DFT results

- oxygen vacancy (V_O) in the vicinity of the β-Ga2O3(-201)/amorphous SiO2 interface, 5.1 Å into the amorphous SiO2 from interface 1, total charge +1, reaction: Si-H-Si → Si-Si + H on a nearby anion: HSE06 + transition-state theory with a kT/h prefactor (remark: one path at one site in one model; the products have a lower arrangement; not checked against measurements) common logarithm of the zero-point-corrected back-reaction rate in s⁻¹ at 125 °C -6.6, common logarithm of the zero-point-corrected back-reaction rate in s⁻¹ at 400 °C 1.6
- near-interfacial oxygen vacancy in the GeO2/Ge(001) system, 1.9 Å into the amorphous GeO2 from interface 1, total charge 0, reaction: Ge-Ge + H2O → Ge-OH + H-Ge: HISS + transition-state theory with a kT/h prefactor (remark: one path at one site in one model; may include a change elsewhere in the stack; more than one step, with one saddle converged; the products have a lower arrangement; not checked against measurements) common logarithm of the zero-point-corrected back-reaction rate in s⁻¹ at 125 °C -2.3, common logarithm of the zero-point-corrected back-reaction rate in s⁻¹ at 400 °C 4.1
- dangling-bond center As2O≡In• near the interface between HfO2 and an In-terminated InAs(001) substrate, 0.3 Å into the InAs from interface 1, the upper cation-terminated (001) face of InAs against HfO2, total charge +1, reaction: In-H → bare In + H in a nearby bond: r2SCAN + transition-state theory with a kT/h prefactor (remark: one path at one site in one model; the bonds that change differ from those named; not checked against measurements) common logarithm of the zero-point-corrected back-reaction rate in s⁻¹ at 125 °C 8.6, common logarithm of the zero-point-corrected back-reaction rate in s⁻¹ at 400 °C 10.6
- O vacancy near the interface of SiO2 on the (0001) and (000-1) faces of 4H-SiC, 3.5 Å into the amorphous SiO2 from interface 1, the Si face, (0001), of 4H-SiC against SiO2, total charge 0, reaction: Si-Si + a free H atom → Si• + H-Si, or a bridge of H: HISS + transition-state theory with a kT/h prefactor (remark: one path at one site in one model; the products have a lower arrangement; not checked against measurements) common logarithm of the zero-point-corrected back-reaction rate in s⁻¹ at 125 °C -13.3, common logarithm of the zero-point-corrected back-reaction rate in s⁻¹ at 400 °C -2.3
- near-interface V_N, SiO2 on the polar faces of GaN, 5.9 Å into the GaN from interface 2, the N face, (000-1), of GaN against SiO2, total charge +1, reaction: the N vacancy + H2 → 2 H on its cations: r2SCAN + transition-state theory with a kT/h prefactor (remark: one path at one site in one model; the H2 is bound to the site; not checked against measurements) common logarithm of the zero-point-corrected back-reaction rate in s⁻¹ at 125 °C -10.4, common logarithm of the zero-point-corrected back-reaction rate in s⁻¹ at 400 °C -0.7
- vacant O site near the boundary between non-crystalline ZrO2 and non-crystalline Al2O3, 0.1 Å into the amorphous Al2O3 from interface 1, total charge +2, reaction: H in the O vacancy + H on a nearby anion → the vacancy + H2: HISS + transition-state theory with a kT/h prefactor (remark: one path at one site in one model; the vacancy has moved by the end; may include a change elsewhere in the stack; not checked against measurements) common logarithm of the zero-point-corrected back-reaction rate in s⁻¹ at 125 °C -1.3, common logarithm of the zero-point-corrected back-reaction rate in s⁻¹ at 400 °C 4.7
- regular nitrogen atom near the interface of Si3N4 on silicon(001), 0.1 Å into the Si from interface 1, total charge +1, reaction: H in a bond of the channel → H on the interface's N: r2SCAN + transition-state theory with a kT/h prefactor (remark: one path at one site in one model; the products have a lower arrangement; not checked against measurements) common logarithm of the zero-point-corrected back-reaction rate in s⁻¹ at 125 °C 0.6, common logarithm of the zero-point-corrected back-reaction rate in s⁻¹ at 400 °C 5.9
- regular Si-O bond near the interface of HfO2 on Si(001), 0.1 Å into the Si from interface 2, the lower (001) face of Si against HfO2, total charge 0, reaction: Si-O + H2 → Si-H + H-O: RPBE + transition-state theory with a kT/h prefactor (remark: one path at one site in one model; the products have a lower arrangement; not checked against measurements) common logarithm of the zero-point-corrected back-reaction rate in s⁻¹ at 125 °C 7.1, common logarithm of the zero-point-corrected back-reaction rate in s⁻¹ at 400 °C 9.7
- O vacancy near the o-Hf0.5Zr0.5O2(100)/a-Al2O3 interface, 0.8 Å into the orthorhombic Hf0.5Zr0.5O2 from interface 1, total charge 0, reaction: the O vacancy + H2 → 2 H on its cations: r2SCAN + transition-state theory with a kT/h prefactor (remark: one path at one site in one model; the bonds that change differ from those named; a carrier stays in the bands, so the reacting atoms have another charge; not checked against measurements) common logarithm of the zero-point-corrected back-reaction rate in s⁻¹ at 125 °C 7.5, common logarithm of the zero-point-corrected back-reaction rate in s⁻¹ at 400 °C 10.0
- •N=Si2 center near the Si3N4 interface with polar Al0.25Ga0.75N surfaces, 4.8 Å into the amorphous Si3N4 from interface 2, the N face, (000-1), of Al0.25Ga0.75N against Si3N4, total charge 0, reaction: N-H → bare N + H on a nearby anion: HSE06 + transition-state theory with a kT/h prefactor (remark: one path at one site in one model; not checked against measurements) common logarithm of the zero-point-corrected back-reaction rate in s⁻¹ at 125 °C 9.9, common logarithm of the zero-point-corrected back-reaction rate in s⁻¹ at 400 °C 11.4
- SiO2/Si(001) interface (model 3), Si dangling bond (backed by three Si, a model of the Pb1 centre) near the interface, 1.0 Å into the Si from interface 1, total charge -1, reaction: Si-H → bare Si + H in a nearby bond: HISS + transition-state theory with a kT/h prefactor (remark: one path at one site in one model; the bonds that change differ from those named; the same calculation in HSE06 missed its lab check) common logarithm of the zero-point-corrected back-reaction rate in s⁻¹ at 125 °C 10.8, common logarithm of the zero-point-corrected back-reaction rate in s⁻¹ at 400 °C 11.9
- a regular Si-O bond near the interface of SiO2 on relaxed Si0.25Ge0.75(001), 0.4 Å into the Si0.25Ge0.75 from interface 1, total charge 0, reaction: Si-O + H2 → Si-H + H-O: HISS + transition-state theory with a kT/h prefactor (remark: one path at one site in one model; the products have a lower arrangement; not checked against measurements) common logarithm of the zero-point-corrected back-reaction rate in s⁻¹ at 125 °C 1.7, common logarithm of the zero-point-corrected back-reaction rate in s⁻¹ at 400 °C 6.5
- •N=Si2 center near the interface of Si2N2O on Si(001), 3.2 Å into the amorphous Si2N2O from interface 2, total charge 0, reaction: N• + H2 → N-H + H: r2SCAN+rVV10 + transition-state theory with a kT/h prefactor (remark: one path at one site in one model; only one step of a longer route, starting from an intermediate; not checked against measurements) common logarithm of the zero-point-corrected back-reaction rate in s⁻¹ at 125 °C 5.3, common logarithm of the zero-point-corrected back-reaction rate in s⁻¹ at 400 °C 8.6
- dangling-bond center P2O≡In• near the interface between Al2O3 and an In-terminated InP(001) substrate, 0.4 Å into the InP from interface 2, the lower cation-terminated (001) face of InP against Al2O3, total charge 0, reaction: In-H + H′2 → In-H′ + HH′: r2SCAN+rVV10 + transition-state theory with a kT/h prefactor (remark: one path at one site in one model; the products have a lower arrangement; not checked against measurements) common logarithm of the zero-point-corrected back-reaction rate in s⁻¹ at 125 °C 8.2, common logarithm of the zero-point-corrected back-reaction rate in s⁻¹ at 400 °C 10.4
- vacant O site near the boundary between non-crystalline Al2O3 and non-crystalline SiO2, 6.1 Å into the amorphous SiO2 from interface 1, total charge 0, reaction: among the atoms of Si-Si + a free H atom, a step that forms Si-H: HISS + transition-state theory with a kT/h prefactor (remark: one path at one site in one model; a more direct path may be much lower; not checked against measurements) common logarithm of the zero-point-corrected back-reaction rate in s⁻¹ at 125 °C -30.3, common logarithm of the zero-point-corrected back-reaction rate in s⁻¹ at 400 °C -12.4
- regular Hf-O bond near the o-Hf0.5Zr0.5O2(100)/a-SiO2 interface, 0.2 Å into the orthorhombic Hf0.5Zr0.5O2 from interface 1, total charge 0, reaction: among the atoms of Hf-O + HF, a step that breaks Zr-O, Hf-O, Hf-O, Hf-O, Si-O and F-H and forms Zr-O, Hf-O, Hf-O, Si-F and O-H: HISS + transition-state theory with a kT/h prefactor (remark: one path at one site in one model; a more direct path may be much lower; an end point may not be fully relaxed; the path dips below its end; not checked against measurements) common logarithm of the zero-point-corrected back-reaction rate in s⁻¹ at 125 °C -5.7, common logarithm of the zero-point-corrected back-reaction rate in s⁻¹ at 400 °C 2.2